Computed values

Sc2BiO2 [I4/mmm]
functional: hybrid DFT (HSE06)
remark: doubtful: it includes the strain energy of another functional's geometry
E_f: -2.7 eV per atom